DFT results

- Ge3S2Se (P21/m): HSE theoretical widest gap near the Fermi level 0.892 eV, theoretical gap between filled and empty levels 0.892 eV